- an extra Mg atom in amorphous Si2N2O, charge 0, mean over cells' lowest sites: r2SCAN (remark: this method missed its lab check; a learned potential made the glass; the guest binds to a flaw of the glass in some cells) d$_{min}$(Mg–X), X = any neighbouring atom 1.90 Å
- W in #229, Mg solute substituting for W at the screw dislocation with Burgers vector 1/2⟨111⟩, b = 1/2⟨111⟩, line direction ⟨111⟩, defect spacing of 8.2 Å along the line: PBEsol d$_{NN}$(Mg) at the dislocation core 2.69 Å, Löwdin Q(Mg), core site 1.18 e, separation between the most favourable binding site and the centre of the dislocation core 1.5 Å, excess Voronoi volume of its most stable site in the clean dislocation core 3.4 %
- Ta in #229, Mg solute substituting for Ta at the edge dislocation with Burgers vector 1/2⟨111⟩, 1/2⟨111⟩(110) slip system, dislocation line along ⟨112⟩, one defect every 8.0 Å along the dislocation: PBEsol d$_{NN}$(Mg) at the dislocation core 2.88 Å, Löwdin Q(Mg), core site 1.17 e, separation between the most favourable binding site and the centre of the dislocation core 1.9 Å, excess Voronoi volume of its most stable site in the clean dislocation core 11.4 %
- Si in #227, Mg interstitial at the Lomer dislocation, Burgers vector 1/2⟨110⟩, line along ⟨110⟩, glide plane (001), core structure: 5/7 ring, one defect per 15.4 Å of line: r2SCAN (remark: the crystal between the cell's cores is strongly sheared) d$_{min}$(Mg–X) in bulk, X = any neighboring atom, charge state +2 2.5 Å, Löwdin charge of Mg in the bulk, charge state +2 1.61 e
- an extra Mg atom in amorphous SiO2 of low density, charge 0, mean over cells' lowest sites: r2SCAN (remark: this method missed its lab check; the glass is a bond-switching model) d$_{min}$(Mg–X), X = any neighbouring atom 1.85 Å
- Ir in #225, Mg solute substituting for Ir at the edge dislocation with Burgers vector 1/2⟨110⟩, 1/2⟨110⟩(111) slip system, dislocation line along ⟨112⟩, one defect every 9.4 Å along the dislocation: PBEsol d$_{NN}$(Mg) at the dislocation core 2.61 Å, Löwdin Q(Mg), core site 1.15 e, separation between the most favourable binding site and the centre of the dislocation core 2.2 Å, excess Voronoi volume of its most stable site in the clean dislocation core 6.9 %
- GaN in #186, Mg interstitial at a threading edge dislocation, Burgers vector 1/3⟨11-20⟩, line along [0001], glide plane (1-100), core structure: 8 ring, one defect per 10.4 Å of line: r2SCAN shortest bond length of Mg at the dislocation core in the 0 charge state 2.02 Å, Löwdin atomic charge of Mg at the dislocation core (defect charge state 0) 1.63 e, distance of the lowest-energy site from the dislocation core centre, charge state 0 4.5 Å, Voronoi excess volume, before segregation, of its most favourable core site at charge 0 5.3 %
- an extra Mg atom in fluorosilicate glass (SiOF) with 7% F, charge 0, mean over cells' lowest sites: r2SCAN (remark: this method missed its lab check; the glass is a bond-switching model) d$_{min}$(Mg–X), X = any neighbouring atom 1.85 Å
- AsGa in #216, substitutional Mg on the Ga site at the As core of the Lomer edge dislocation, Burgers vector 1/2⟨110⟩, line along ⟨110⟩, glide plane (001), core structure: 5/7 ring, one defect per 16.0 Å of line: r2SCAN (remark: the crystal between the cell's cores is strongly sheared) d$_{min}$(Mg–X) in bulk, X = any neighboring atom, charge state -1 2.54 Å, Löwdin charge of Mg in the bulk, charge state -1 1.43 e
- interstitial Mg atom in Si-rich hydrogenated amorphous silicon nitride (a-SiN:H) containing 13 at.% H, charge state 0, averaged over the lowest-energy site in each cell: r2SCAN (remark: this method missed its lab check; the glass is a bond-switching model) d$_{min}$(Mg–X), X = any neighbouring atom 1.90 Å
- Mg atom inserted into amorphous TiO$_{2}$, charge state +2, averaged over the lowest-energy site in each cell: r2SCAN (remark: this method missed its lab check; a learned potential made the glass) d$_{min}$(Mg–X), X = any neighbouring atom 2.01 Å
- interstitial Mg atom in densified a-SiO$_{2}$, charge state 0, averaged over the lowest-energy site in each cell: r2SCAN (remark: this method missed its lab check; the glass is a bond-switching model) d$_{min}$(Mg–X), X = any neighbouring atom 1.85 Å
- RuAl in Pm-3m, Mg on Ru's site at the antiphase boundary on (110), with a shift of 1/2[1-11], after sliding sideways from the ideal structure: r2SCAN distance between magnesium and its closest atom, for Mg on the site nearest the fault plane 2.676 Å, Bader charge of Mg far from the fault 1.57 e, nearest-neighbor distance of Mg far from the fault 2.727 Å, defect relaxation volume away from the fault, in the bulk-like region 5.5 Å^3
- Rh in #225, substitutional Mg on the Rh site at the 1/2⟨110⟩ 60° dislocation, 1/2⟨110⟩(111) slip system, dislocation line along ⟨110⟩, one defect every 8.0 Å along the dislocation: PBEsol d$_{NN}$(Mg) at the dislocation core 2.61 Å, Löwdin Q(Mg), core site 1.15 e, separation between the most favourable binding site and the centre of the dislocation core 3.0 Å, excess Voronoi volume of its most stable site in the clean dislocation core 7.3 %